Task: estimate the rev-vdW-DF2 result for the reaction Ni(Cp)* + O* → Ni* + cyclo[CH(O)CHCHCHCH]* on Ni(111) (remark: this method puts whole depositions too far uphill).
Answer: reaction energy for separately adsorbed reactants and products 1.22 eV

Task: estimate the optB88-vdW//rev-vdW-DF2 result for the reaction Ru(dmbd)(CO)2* → Ru(CO)2* + dmbd* on Ru(10-15) (dmbd: 2,3-dimethylbutadiene) (remark: this method puts whole depositions too far uphill; a bond is so stretched that an adsorbate may be little more than its pieces).
Answer: reaction energy for separately adsorbed reactants and products -0.15 eV

Task: estimate the r2SCAN meta-GGA result for C on O's site in monoclinic HfO2 (space group P21/c) (on the 4e site with 3 Hf + 1 O neighbours at a mean 2.19 Å) (remark: the spin is unsure).
Answer: unpaired-electron count n_unp at a net charge of +4 0.0, unpaired-electron count n_unp at a net charge of +3 1, unpaired-electron count n_unp at a net charge of +2 0.0, unpaired-electron count n_unp at a net charge of +1 1, unpaired-electron count n_unp at a net charge of 0 2 and unpaired-electron count n_unp at a net charge of -1 1

Q: What does r2SCAN meta-GGA give for an O atom (bonded to 1 Ga and 3 Zn; 3.08 Å from the defect) at interstitial H (charge -1; as H on metal; nearest metals Zn at 1.7 Å, Ga at 1.8 Å, In at 2.6 Å, Ga at 3.2 Å and Zn at 3.2 Å) in non-crystalline In–Ga–Zn oxide with [In]:[Ga]:[Zn] = 3:1:2 (remark: such values missed their lab check; a learned potential made the glass; usually not the lowest form at this charge)?
A: The NQCC C_Q for ¹⁷O is -2.65 MHz and the quadrupolar asymmetry parameter η_Q is 0.23.